Task: estimate the r²SCAN result for Pd3 Zn1 in P-6m2.
Answer: formation energy -0.3 eV per atom

Q: What does HSE give for CdMn2ZrO6 in R3?
A: The formation energy is -2.2 eV per atom.

Q: What does PET-OMat-S (machine-learned potential) give for Co1 Mn2 Zn1 in P4mm?
A: The formation energy is 0.0 eV per atom.

Q: What does r²SCAN give for ordered Mg0.2Cd0.8Se in I-4m2?
A: The formation energy is -0.9 eV per atom.

Q: What does rev-vdW-DF2 give for C1 N2 Zr4 in I4/mmm?
A: The formation energy is -1.5 eV per atom.

Q: What does r²SCAN+rVV10 give for Cr1 Cu2 S4 in I-42m?
A: The formation energy is -0.5 eV per atom.

Task: estimate the r²SCAN+D3(BJ)-ATM result for CsRb3Au2Bi2 in Pm (remark: doubtful: it includes the strain energy of another functional's geometry).
Answer: formation energy -0.5 eV per atom

Q: What does r²SCAN+D3(BJ) give for La1 O8 V2 Y1 in I-4m2?
A: The formation energy is -3.3 eV per atom.

Task: estimate the r²SCAN+D3(BJ) result for Pt3 Se4 Te2 in P3m1.
Answer: formation energy -0.4 eV per atom

Task: estimate the MACE-MPA-0 (machine-learned potential) result for Ge7 Si4 Sn1 in P1.
Answer: formation energy 0.0 eV per atom

Q: What does PET-OMAD-S (machine-learned potential) give for Sn1 Ti2 in P63/mmc?
A: The formation energy is -0.4 eV per atom.

Task: estimate the GGA-PBEsol result for Ga2Te3 in I41md.
Answer: formation energy -0.2 eV per atom
In experiments on Ga2Te3 (F-43m), the formation enthalpy is -199 kJ/mol (298 K, calorimetry).

Q: What does BEEF-vdW give for Nb1 Ni2 Ti3 in P4/mmm?
A: The formation energy is -0.2 eV per atom.

Task: estimate the HSE result for Pb1 Si3 Sn4 in R3m.
Answer: formation energy 0.2 eV per atom

Task: estimate the GGA-PBEsol result for Ba2 Bi2 Mg2 O1 in P63/mmc.
Answer: formation energy -1.3 eV per atom

Task: estimate the GGA-PBEsol result for La4 Sc1 in R-3m.
Answer: formation energy 0.0 eV per atom

Q: What does SCAN+rVV10 give for Ag1 Sb1 Sn2 in P4/mmm?
A: The formation energy is 0.2 eV per atom.

Q: What does MACE-MPA-0 (machine-learned potential) give for ordered Mg0.75Cd0.25O in Imm2?
A: The formation energy is -2.3 eV per atom.

Task: estimate the HSE result for ordered GeS0.4Te0.6 in Cm.
Answer: formation energy -0.1 eV per atom

Task: estimate the HSE result for Cu2 Ti3 Zn1 in P4/mmm (remark: doubtful).
Answer: formation energy -0.1 eV per atom

Q: What does SG4 give for In2 S2 Se2 Sr1 in Cccm?
A: The formation energy is -1.0 eV per atom.

Task: estimate the optB86b-vdW result for As2 In7 Sb5 in R3m (remark: doubtful: it includes the strain energy of another functional's geometry).
Answer: formation energy -0.1 eV per atom

Q: What does GGA-PBEsol give for CaSiF6 in Fm-3m?
A: The formation energy is -3.5 eV per atom.
Experiment gives CaSiF6 (tetragonal) a formation enthalpy of -2824 kJ/mol, or -3.659 eV/atom (298.15 K).

Q: What does SevenNet-l3i5 (machine-learned potential) give for MgZnPbSnSe4 in P2/m?
A: The formation energy is -0.6 eV per atom.